Calculated properties

| Compound | System | Theory | net IAO charge on the outer-sphere waters [e] |
|---|---|---|---|
| aqueous [Y(NH2OH)(H2O)7]³⁺ | square antiprismatic, singlet, ligand bound by 1 O on N, protonated at amine N; ligand, in any protonation state: hydroxylamine | ωB97M-V/SMD//B3LYP-D4 with 12 explicit outer waters | 0.67 |
| [MoO2(C6H5O2)2] species in an aqueous medium | octahedral, singlet, ligand bound by 2 phenolic O and 2 phenolic OH, protonated at coordinated phenolic O ×2; ligand, in any protonation state: catecholate | ωB97M-V/SMD//B3LYP-D4 with 12 explicit outer waters | 0.19 |